{"formula": "F on O's site in amorphous InGaZnO4", "case": "at an O site originally bonded to Zn at 1.96 Å, In at 2.03 Å, In at 2.08 Å", "xc": "DD-PBE0", "remark": "a learned potential made the glass; not checked against measurements; one site in one model", "Fermi level, counted upwards from the conduction band minimum, at which the ion takes two electrons and parts into a neutral O vacancy and a distant ion (charge +1) [eV]": -0.16}